Simulation summary

[MACE-MPA-0 (machine-learned potential)] La3Cd2Sn2 (Immm): lowest ω_opt(Γ) (< 0 if imaginary) = 29.57 1/cm
[GGA-PBEsol] LaIr2Zn2 (I4/mmm): lowest ω_opt(Γ) (< 0 if imaginary) = 29.48 1/cm
[MACE-MPA-0 (machine-learned potential)] CoPt5Zn4 (P4/mmm, tetragonal): lowest ω_opt(Γ) (< 0 if imaginary) = 38.95 1/cm
[GGA-PBEsol] ordered Ta0.5Nb0.5Zn3 (P4/mmm, tetragonal): lowest ω_opt(Γ) (< 0 if imaginary) = 117.7 1/cm
[MACE-MPA-0 (machine-learned potential)] TaW6 (C2/m, monoclinic): lowest ω_opt(Γ) (< 0 if imaginary) = 96.56 1/cm
[r²SCAN+D3(BJ)-ATM] Cs2K3AuO2Te (P-4m2, tetragonal): lowest ω_opt(Γ) (< 0 if imaginary) = 22.87 1/cm, ε∞ (isotropic average) = 3.313, n_avg (long-wavelength limit, mean over directions) = 1.820
[PET-OMat-S (machine-learned potential)] Nb3Ge2 (P4/mbm, tetragonal): lowest ω_opt(Γ) (< 0 if imaginary) = 74.90 1/cm
[GGA-PBEsol] Ta4Ga3Al (Pmm2): lowest ω_opt(Γ) (< 0 if imaginary) = 43.35 1/cm
[EAM (force field)] CuAg3Al3 (R3m, rhombohedral): lowest ω_opt(Γ) (< 0 if imaginary) = 33.85 1/cm
[HISS] TiRhCoPb (F-43m) (remark: not the ground state): lowest ω_opt(Γ) (< 0 if imaginary) = 167.1 1/cm
[MACE-MPA-0 (machine-learned potential)] Sc3Zn4 (I4/mmm): lowest ω_opt(Γ) (< 0 if imaginary) = 68.30 1/cm
[PET-OMAD-S+D3(BJ) (machine-learned potential)] CBr4N2S3 (Pna2_1, orthorhombic), at p = 1 GPa: lowest ω_opt(Γ) (< 0 if imaginary) = 36.57 1/cm
[PET-OMAD-S (machine-learned potential)] Cu3AgZn2Si2Se8 (C2): lowest ω_opt(Γ) (< 0 if imaginary) = 36.44 1/cm
[r²SCAN] AlPb2TaO6 (Fm-3m, cubic): lowest ω_opt(Γ) (< 0 if imaginary) = 13.47 1/cm
[EAM (force field)] Ti3Ag2Al (P4/mmm): lowest ω_opt(Γ) (< 0 if imaginary) = 55.93 1/cm
[GGA-PBEsol] LiBaCoH6 (F-43m): lowest ω_opt(Γ) (< 0 if imaginary) = 61.95 1/cm, ε∞ (isotropic average) = 4.295, n_avg (long-wavelength limit, mean over directions) = 2.072, Δn (ne − no) = 0.000
[PET-OMAD-S (machine-learned potential)] Ga7N2P3As2 (R3m, rhombohedral): lowest ω_opt(Γ) (< 0 if imaginary) = 38.40 1/cm
[GGA-PBEsol] alpha-niobium(IV) oxide, +3.6% shear, axes [001] and [110]: lowest ω_opt(Γ) (< 0 if imaginary) = 67.16 1/cm
[MACE-MPA-0 (machine-learned potential)] Pt5PdZn4 (P4/mmm): lowest ω_opt(Γ) (< 0 if imaginary) = 38.93 1/cm
[CHGNet 0.3.0 (machine-learned potential)] MnNb2O6 (P42/mnm): lowest ω_opt(Γ) (< 0 if imaginary) = -101.2 1/cm
[PET-OMat-S (machine-learned potential)] ZrAgGe (I4/mmm, tetragonal): lowest ω_opt(Γ) (< 0 if imaginary) = 76.05 1/cm
[GGA-PBEsol] CsNaMnH6 (F-43m, cubic): lowest ω_opt(Γ) (< 0 if imaginary) = -346.8 1/cm
[PET-OMat-S (machine-learned potential)] LaNi4Ag (F-43m): lowest ω_opt(Γ) (< 0 if imaginary) = 98.96 1/cm
[GGA-PBEsol] CaAu2SiSe4 (I222, orthorhombic) (remark: doubtful: it relaxed to a cell whose proportions differ from the given one's by over 8%): lowest ω_opt(Γ) (< 0 if imaginary) = 18.94 1/cm, ε∞ (isotropic average) = 8.065, n_avg (long-wavelength limit, mean over directions) = 2.840
[LDA] ZrMnPd6 (P4/mmm): lowest ω_opt(Γ) (< 0 if imaginary) = 108.5 1/cm
[MACE-MPA-0 (machine-learned potential)] CaBi3Fe3TiO12 (R3, rhombohedral): lowest ω_opt(Γ) (< 0 if imaginary) = 55.81 1/cm
[GGA-PBEsol] Nb4Mo3Ir2 (P-3m1, trigonal): lowest ω_opt(Γ) (< 0 if imaginary) = 85.46 1/cm
[SevenNet-0 (machine-learned potential)] SrFeHgGa2 (P4/mmm, tetragonal) (remark: not the ground state): lowest ω_opt(Γ) (< 0 if imaginary) = -45.90 1/cm
[MACE-MPA-0 (machine-learned potential)] Ca2Pt2Zn (Immm): lowest ω_opt(Γ) (< 0 if imaginary) = 78.86 1/cm
[GGA-PBEsol] LuNiP2 (P4/nmm, tetragonal): lowest ω_opt(Γ) (< 0 if imaginary) = 45.47 1/cm
[r²SCAN] rorisite (CaFCl), under biaxial strain of -1.2% in the (001) plane: lowest ω_opt(Γ) (< 0 if imaginary) = 147.5 1/cm
[PET-OMat-S (machine-learned potential)] In2B2As3Bi (Fmm2, orthorhombic): lowest ω_opt(Γ) (< 0 if imaginary) = 36.30 1/cm